First-principles data

ordered ZrBr$_{2.5}$Cl$_{1.5}$ (space group P1), biaxially strained by -1.2% in the (010) plane / DFT-LDA (remark: doubtful) / hole mass (harmonic mean over directions) 1.234 m_e
PbSiP$_{2}$ (space group P3m1) / r²SCAN+D3(BJ) (remark: doubtful) / hole mass (harmonic mean over directions) 0.466 m_e
In$_{3}$Ga$_{3}$S$_{2}$Se$_{4}$ (space group Cm), -3% strain applied along the [100] axis / rev-vdW-DF2 / hole mass (harmonic mean over directions) 0.121 m_e / energy relative to the unstrained cell 2.384 meV/atom / uniaxial stress, positive in tension -0.932 GPa
K2AuYCl6 (space group Fm-3m) / r²SCAN / hole mass (harmonic mean over directions) 0.866 m_e
CuNbO3 (space group R-3) / r²SCAN (remark: doubtful) / hole mass (harmonic mean over directions) 4.706 m_e
K3Bi (space group Fm-3m), at 2 GPa / GGA-PBEsol (remark: doubtful) / hole mass (harmonic mean over directions) 0.332 m_e
ordered CuAl$_{0.5}$Ga$_{0.5}$O$_{2}$ (space group P312) / revPBE (remark: doubtful) / hole mass (harmonic mean over directions) 3.993 m_e
Pb2SnTiO6 (space group R3m), +1.6% uniaxial strain along [0001] / GLLB-SC / hole mass (harmonic mean over directions) 1.042 m_e